Simulation summary

- In-Ga-Zn oxide (amorphous, 2:1:2 metal atomic ratio), O atom (of a hydroxyl; neighbours Ga at 2.00 Å (which has 5 O), In at 2.13 Å (5 O), In at 2.47 Å (5 O); H at 1.000 Å; 1.0 Å from the defect) at interstitial H (charge +1; as a hydroxyl; nearest metals Zn at 2.5 Å, Ga at 2.5 Å, Zn at 2.5 Å, In at 2.7 Å and In at 2.7 Å), 1 eV smearing, energy calibration from the experimental ZnO peak position: r2SCAN with half a core hole (remark: not checked against measurements; a learned potential made the glass; includes a lasting rearrangement of the glass) O K-edge absorption cross section at the 1st of 2 peaks 0.65 Mb, cross section at the 2nd of 2 maxima in the O K-edge NEXAFS 1.50 Mb
- Rh(1,5-cyclooctadiene)* + O* → Rh(cyclo[CH2CH2CHCHCH2CHCHCH])* + OH* on the Rh(100) surface, cod: 1,5-cyclooctadiene: r2SCAN+rVV10//rev-vdW-DF2 (remark: the same calculation in rev-vdW-DF2 missed its lab check) E_act vs. separately adsorbed reactants 1.18 eV
- aqueous species Rh(C2H3O2)(H2O)5²⁺, octahedral, singlet, ligand bound by 1 carboxyl O; ligand, in any protonation state: acetate: ωB97M-V/SMD//B3LYP-D4 with 12 explicit outer waters total intrinsic atomic orbital (IAO) charge on the outer waters 0.69 e
- β-Ga2O3 (space group C2/m), Li on Ga's site, charge +1, spin 3/2, on the Ga site with 4 O at a mean 1.84 Å, about Cs symmetry, nucleus: O with 1 Li at 1.93 Å and 2 Ga at 2.03 Å, with the most spin: HSE06 hybrid DFT (remark: the ground state is unsure) smallest-magnitude principal value of the ¹⁷O hyperfine tensor 28.2 MHz, ¹⁷O A-tensor eigenvalue of intermediate magnitude 28.3 MHz, principal component of A(¹⁷O) with the largest absolute value -106 MHz, core correction A_1c to the ¹⁷O Fermi-contact hyperfine coupling 38.7 MHz
- clean Ta-terminated θ-TaN(0001), ordered monolayer of the amine C12H27N (R-NH2 → RNH2*, R = dodecyl), molecules packed at 4.48 per nm², 1 to a cell: rev-vdW-DF2 (remark: not checked against measurements) work function of the surface without the monolayer 5.32 eV
- product complex of the gas-phase protolysis Pt(CH3)3Cp + CH3C(O)OH → Pt(CH3C(O)O)(CH3)2Cp + CH4, multiplicity: singlet: ωB97M-V//ωB97X-D3(BJ) (remark: not checked against measurements) relative enthalpy at 298 K (vs. separated reactants) -24.3 kJ/mol
- reaction Ir(EtCp)(cod)* → Ir(cod)* + (EtCp)* on Ir(211) precovered with 5.5 H per nm², 1.82 nm² cell, cod: 1,5-cyclooctadiene: rev-vdW-DF2 (remark: this method missed its lab check on clean surfaces' barriers; the barrier may be far too high, as the path may not begin at the reactant's lowest pose; any barrier to entering the layer is left out; DFT didn't follow the whole path) apparent activation energy relative to the gas-phase reactant -0.49 eV
- interstitial boron just below the Al/Co-terminated (110) surface of CoAl, 1.5 boron atoms per nm², in the most stable of the sites lying up to 2.15 Å under the surface: r2SCAN+rVV10 on rescaled rev-vdW-DF2 geometries (remark: the same calculation in rev-vdW-DF2 missed its lab check on pure metals; the slab may have a lower magnetic state; run without spin, though it may be magnetic; a host atom moved far off its site) absorption energy of B relative to BH3(g) − 3/2 H2(g) (negative = exothermic) -0.31 eV, ΔE relative to on-surface B 0.70 eV
- monoclinic HfO2 (space group P21/c, No. 14), Lu_Hf, charge +1, spin 1, about C1 symmetry, nucleus: O with 2 Hf at 2.14 to 2.17 Å and 1 Lu at 2.35 Å, with the most spin: r2SCAN on HSE06 geometries (remark: a lower, rearranged state exists; in a test radical the isotropic part was over 25% off the all-electron value) isotropic part of the ¹⁷O hyperfine tensor -40.3 MHz, ¹⁷O anisotropic HFCC A_aniso (A∥ = A_iso + 2A_aniso) -51.3 MHz
- thallium-doped R3m InGaZnO4 with a dopant concentration of 3.1×10²¹ cm⁻³ (25% of the zinc sites), Ga/Zn layer-ordered crystal, periodic neutral dopants, pristine r2SCAN cell, no SOC: r2SCAN meta-GGA (remark: not checked against measurements; its carriers are neither clearly free nor bound) mean energy of the Tl s level in the conduction band (above the valence band edge) 2.95 eV, bottom of the Tl s level in the conduction band (above the valence band edge) 2.36 eV, top of the Tl s level in the conduction band (above the valence band edge) 3.20 eV, filling of the Tl s level in the conduction band 34 %, share on Tl of the Tl s level in the conduction band 34 %
- gaseous Zr(CH2Ph)Cl3, name: (benzyl)trichlorozirconium: binary-encounter-Bethe (BEB) theory on G0W0 levels//ωB97X-D3(BJ) (remark: not checked against measurements) total electron ionization cross section at 70 eV 31.3 Å², total electron ionization cross section at 100 eV 30.1 Å², total electron ionization cross section at 200 eV 23.4 Å², total electron ionization cross section at 500 eV 13.5 Å², total electron ionization cross section at 1000 eV 8.16 Å²
- gas-phase dissociative ionization e⁻ + RhCp(vtms)(CO) → Rh(vtms)(CO)⁺ (rearranged) + Cp + 2 e⁻, vtms: vinyltrimethylsilane: ωB97M-V//ωB97X-D3(BJ) (remark: not checked against measurements) thermochemical onset at 0 K 9.89 eV